[r2SCAN meta-GGA] Mo substituting for Al at the Σ5 (310)[001] symmetric tilt grain boundary in L12 Al3Sc, most stable site, one solute atom per 1.06 nm²: distance between the molybdenum solute and its closest aluminum neighbor = 2.56 Å, distance between the molybdenum solute and its closest scandium neighbor = 3.09 Å, Bader charge of solute Mo = -2.77 e, site volume of the Mo solute from Voronoi tessellation = 15.8 Å^3